We ran r2SCAN+rVV10 on Hf0.77Al0.15Zr0.08O1.35N0.38 glass (remark: a learned potential made the glass) and found that its density (d) is 8.709 g/cc, its elastic modulus is 167 GPa, its average coordination number of the cations is 5.91, its mean bond length ⟨d⟩ is 2.085 Å and its energy of formation is -3.19 eV atom⁻¹.
When Se82Sb18 glass is calculated with r2SCAN+rVV10 (remark: a learned potential made the glass), the density (d) is 4.658 g/cc, the elastic modulus is 15.2 GPa, the mean bond length ⟨d⟩ is 2.503 Å and the energy of formation is -0.0138 eV atom⁻¹.